First-principles data

DFT-r2SCAN run on Li4Be3(PO4)3Cl sodalite finished: highest lattice vibrational frequency = 1161 cm-1, DOS-weighted average phonon frequency ωav = 535 cm-1, Debye temperature from the mean phonon frequency = 1026 K, largest phonon band gap = 166 cm-1, vibrational zero-point energy = 99.5 meV per atom, constant-volume specific heat capacity at 298 K = 0.931 J g⁻¹ K⁻¹
r2SCAN+U run on Ca4CoO6 (R-3c) finished: highest lattice vibrational frequency = 611 cm-1, highest zone-centre LO frequency = 611 cm-1, DOS-weighted average phonon frequency ωav = 330 cm-1, Debye temperature from the mean phonon frequency = 632 K, largest phonon band gap = 0 cm-1, vibrational zero-point energy = 61.3 meV per atom